First-principles data

Within PBEsol, the point defect Ti(Y) in Sc₂YN₃ (No. 47) (on 1 of 4 sublattice sites) is found to have an energy of substitution of -0.66 eV.
Within PBEsol, L12 Ni3Pt (Pm-3m) is found to have a net magnetization of 0.59 μB/atom. Experiment gives it a saturation moment per atom of 0.415 μB (Cu3Au type, 0 K, ordered state).